DFT-PBE run on CaPbTi2O6 in P4mm finished: lowest optical phonon at the zone centre (negative if imaginary) = 47.78 cm⁻¹, mean electronic relative permittivity = 5.505, long-wavelength refractive index (mean over directions) = 2.346, birefringence (extraordinary less ordinary index) = -0.163
EAM (force field) run on CoCu3 in Cmme finished: lowest optical phonon at the zone centre (negative if imaginary) = -78.49 cm⁻¹